We ran r2SCAN+rVV10 on a gain peak (mostly the Si-H stretch of SiH bonded to three Si) in the infrared difference spectrum (after less before, reacting groups only, field normal to the surface, 20 cm-1 line width) of the step SiH3Cl(g) → SiH2Cl* + H* (at the two atoms of one dimer (bare Si and bare Si)) on clean Si(001)-(2×1) surface (2.4 nm² supercell) (remark: the product may have lower forms) and found that its harmonic frequency is 2158 cm^-1.
When a Si atom (bonded to 3 N and H) of intact adsorbed SiH(NMe2)3 on O-covered Ir(111) (0.25 ML, fcc sites, 2×2) (adsorbate coverage of 0.98 per nm²) is calculated with r2SCAN ΔSCF on r2SCAN+rVV10 geometries (remark: its lab check passed, but had no case like this; at best metastable, as a reacted form is lower), the binding energy Eb of the silicon 2p3/2 level with respect to the Fermi energy after calibration to one experimental line is 100.97 eV.
When the reaction Ru(dmbd)(CO)* → Ru(CO)* + dmbd* on Ru(0001) (dmbd: 2,3-dimethylbutadiene) is calculated with optB88-vdW//rev-vdW-DF2 (remark: this method puts whole depositions too far uphill), the ΔrE for separately adsorbed species is 0.17 eV.
When the vapor-phase oxidative addition (OA) step NiCl2 + HCl → NiHCl3 is calculated with ωB97X-D3(BJ) (remark: a species has a lower, rearranged form), the partial charge on the product's nickel atom (Hirshfeld scheme) is 0.22 e.
We ran r2SCAN+rVV10 on a loss peak (mostly the O-H stretch of OH bonded to Si; the lower in wavenumber of 2 such) in the infrared difference spectrum (after less before, reacting groups only, field normal to the surface, 20 cm-1 line width) of the step O-H* + SiHCl3 → O-SiHCl2* + HCl on amorphous SiO2 with a surface OH density of 4.1 nm⁻² (1.5 nm² supercell) (remark: such values missed their lab check in r2SCAN+rVV10; one small patch, and a learned potential made the glass; the product may have lower forms) and found that its harmonic frequency is 3832 cm^-1.
When the metal with the most spin at an O vacancy holding one H (charge 0; with one electron trapped on metals) in amorphous In-Ga-Zn oxide (In:Ga:Zn = 2:3:1) is calculated with LAK on r2SCAN geometries (remark: not checked against measurements; a learned potential made the glass; the isotropic part lacks core polarization; such forms are almost never the stable ones; some sites may ionize in a larger cell), the isotropic ¹¹⁵In hyperfine coupling (mean over 4 sites where that is In) is 3456 MHz, the ¹¹⁵In isotropic hyperfine parameter a_iso (lower end of the range over 4 sites where that metal is In) is 1644 MHz, the isotropic part of the ¹¹⁵In hyperfine tensor (highest across 4 sites where the atom concerned is In) is 5862 MHz, the scatter (1σ) of the isotropic ¹¹⁵In hyperfine coupling (over 4 sites where that is In) is 2033 MHz, the isotropic ⁶⁹Ga hyperfine coupling (mean over 4 sites where that is Ga) is 2177 MHz and the isotropic ⁶⁹Ga hyperfine coupling (lowest of 4 sites where that is Ga) is 1499 MHz.
When polar orthorhombic (Pca21) ZrO2 with Gd on 6.25% of the cation sites and compensating vacancies on 1.56% of the O sites ((111) film at +1% biaxial strain, one quasi-random Zr30Gd2O63 cell, uniform polarization reversal with oxygen crossing the cation planes, through Pbcm) is calculated with r²SCAN (remark: the same calculation in r2SCAN+rVV10 missed its lab check; real films switch at far lower fields), the forward-switching intrinsic Ec, from the steepest gradient of the energy–polarization path is 16.1 MV/cm and the intrinsic Ec from the steepest slope of the path (backward) is 15.2 MV/cm.
We ran ωB97M-V//ωB97X-D3(BJ) on the gas-phase dissociative electron attachment e⁻ + Ta(tBu)F4 → Ta(tBu)F3⁻ + F (remark: not checked against measurements) and found that its minimum energy thermochemically required for the reaction at 0 K is 4.91 eV.
We ran B2GP-PLYP-D3(BJ)//ωB97X-D3(BJ) on the gas-phase dissociative electron attachment e⁻ + SiH2(tBu) → SiH(tBu)⁻ + H (remark: not checked against measurements) and found that its minimum energy thermochemically required for the reaction at 0 K is 2.02 eV.
When rutile TiO2 ((001) film strained 25% of the way to the lattice of MoO2, space group I212121, the ideal rutile cell's axes a ≤ b, single domain at 0 K and fixed strain) is calculated with PBEsol (remark: the same calculation in r2SCAN+rVV10 missed its lab check; its symmetry isn't settled; undoped rutile TiO2 comes out much too soft), the ΔD/(ε0 ΔE) normal to the film between E = ±1 MV/cm is 498, the out-of-plane ΔP at 1 MV/cm is 43.98 μC/cm² and the stored energy density at an out-of-plane field of 1 MV/cm is 17.21 J/cm³.
When the elementary step SiH2F2* + * → SiHF2* + H* on W(110) is calculated with optB88-vdW//rev-vdW-DF2 (remark: the same calculation in rev-vdW-DF2 missed its lab check; it probably has a faster way to split), the ETS − EIS, with the adsorbed reactant as initial state is 0.09 eV and the saddle-point energy with respect to the gaseous reactant is -2.04 eV.
We ran HSE06 on Si on N's site in wurtzite AlN in P63mc (charge +1, spin 1, about Cs symmetry, nucleus: Si with 4 Al at 2.26 to 2.41 Å, part of the defect and with the most spin) (remark: the isotropic part lacks core polarization) and found that its ²⁹Si HFC Axx (principal value of smallest magnitude) is -51.3 MHz, its middle principal silicon-29 HFC value by magnitude is -53.6 MHz and its largest-magnitude principal value of the ²⁹Si hyperfine tensor is 59.5 MHz.
We ran a collision-limit estimate on ωB97M(2)//PBE0-D3(BJ) on the gas-phase reaction Ga(OEt) → Ga + OEt (remark: not checked against measurements) and found that its log10 of the upper limit to the high-pressure-limit rate constant (s⁻¹) at 200 °C is -27.7, its log10 of the upper limit to the high-pressure-limit rate constant (s⁻¹) at 300 °C is -19.9 and its log10 of the upper limit to the high-pressure-limit rate constant (s⁻¹) at 400 °C is -14.4.
We ran r²SCAN on the fcc Ir(111) / 1 atomic plane of bcc Mo(110) / fcc Ir(111) junction (written from the bottom layer up, lattice-matched with 15:14:15 surface cells, strains up to 1.4%, close-packed rows misoriented by 11° at the lower interface and 11° at the upper, upper lead a twin of the lower) (remark: an idealized interface; a layer is distorted or partly rebuilt) and found that its lower iridium net Bader charge per unit area is -5.5 e/nm², its Bader charge per area on the Mo (positive = electron loss) is 11.0 e/nm² and its top Ir net Bader charge per unit interface area is -5.5 e/nm².
We ran transition-state theory on optB88-vdW//r2SCAN+rVV10 (no better than guessing on published processes) on the initial uptake of Hf(NO3)4 after the inhibitor bis(dimethylamino)dimethylsilane (100 Pa; a full layer wherever it stays) on clean W(110) vs. a-Si3N4, σ(NH2) = 4.3 nm⁻², σ(NH) = 4.3 nm⁻² (precursor pressure of 10 Pa) (remark: r2SCAN+rVV10 missed its lab check on sticking probabilities; first steps on ideal surfaces, not a film's selectivity; one patch of a glass that a learned potential made; the slab has a lower form; this approach missed its lab check on selectivity; uptake on Si3N4 may be too high; uptake on W(110) may be too high) and found that its decadic logarithm of the uptake rate ratio r(W(110))/r(Si3N4) at 150 °C is 0.0, its decadic logarithm of the uptake rate ratio r(W(110))/r(Si3N4) at 250 °C is 0.5 and its decadic logarithm of the uptake rate ratio r(W(110))/r(Si3N4) at 350 °C is 1.4.
We ran PBE0-D3(BJ)//ωB97X-D3(BJ) on the gas-phase dissociative ionization e⁻ + IrOF → IrF⁺ + O + 2 e⁻ (remark: not checked against measurements; includes a large, rough spin-orbit shift) and found that its minimum energy thermochemically required for the reaction at 0 K is 14.97 eV.